{"compound": "monoclinic Ag2Nb3O7F3", "space_group": "P21, #4", "method": "HSE06", "theoretical minimum direct energy gap [eV]": 3.05, "theoretical energy gap including spin-orbit interaction [eV]": 2.96}
{"compound": "(2 2 1) tetragonal Sc3WRu4 surface", "space_group": "P4/mmm, #123", "method": "r2SCAN", "surface formation energy [J m-2]": 2.57}
{"compound": "monoclinic Ba8Ge19WSi12O72", "space_group": "Pm, #6", "method": "HSE06", "theoretical energy gap including spin-orbit interaction [eV]": 2.38}
{"compound": "monoclinic MgBe2S3", "space_group": "Cc, #9", "method": "r2SCAN", "atomic volume [Å3/atom]": 16.9}
{"compound": "tetragonal YRu2Ge2", "space_group": "I4/mmm, #139", "method": "r2SCAN", "rigidity modulus [GPa]": 67, "Young modulus [GPa]": 175}
{"compound": "tetragonal LaNbMoAl4", "space_group": "I-4m2, #119", "method": "r2SCAN", "rigidity modulus [GPa]": 75, "Young modulus [GPa]": 185}
{"compound": "(1 0 1) orthorhombic CaY2Te4 surface", "space_group": "Pnma, #62", "method": "r2SCAN+rVV10", "remark": "perhaps lowered by a distortion", "surface formation energy [J m-2]": 0.47}
{"compound": "MnAlB", "space_group": "Cmcm", "method": "r2SCAN", "ρ [g/cm³]": 4.89, "decomposition energy (negative if stable) [meV atom⁻¹]": 31, "cohesive energy per atom [eV/atom]": 4.63, "density of states at the Fermi level [per eV per atom]": 0.26}
{"compound": "(1 0 2) tetragonal BaBe2As2 surface", "space_group": "I4/mmm, #139", "method": "r2SCAN+rVV10", "surface formation energy [J m-2]": 0.69}
{"compound": "orthorhombic GeVO4", "space_group": "Cmmm, #65", "method": "r2SCAN", "incompressibility [GPa]": 262}
{"compound": "triclinic CdSn23O36", "space_group": "P1, #1", "method": "rev-vdW-DF2", "atomic volume [Å3/atom]": 17.2}
{"compound": "hexagonal Pb2TaS2", "space_group": "P63/mmc, #194", "method": "vdW-DF3-opt2", "magnetic moment per atom [μ_B/atom]": 0.00}